Calculated properties

| Compound | Symmetry | System | Method | Remark | Result |
|---|---|---|---|---|---|
| Hf$_{2}$WMo$_{2}$C$_{5}$ | R$\bar{3}$m | -1% (0001) biaxial strain | DFT-PBE | - | density of states within about 0.2 eV of the Fermi level 0.447 states/eV per atom |
| Ag$_{2}$InSb | I4/mmm | at 4 gigapascals | DFT-r2SCAN | - | density of states within about 0.2 eV of the Fermi level 0.297 states/eV per atom; mean Fermi velocity 12.06 10⁵ m/s |
| gold | Im$\bar{3}$m | - | DFT-r2SCAN | doubtful | density of states within about 0.2 eV of the Fermi level 0.272 states/eV per atom |
| tantalum monophosphide | P$\bar{6}$m2 | in the unit cell of MoP | DFT-PBE | - | density of states within about 0.2 eV of the Fermi level 0.152 states/eV per atom; mean Fermi velocity 4.573 10⁵ m/s |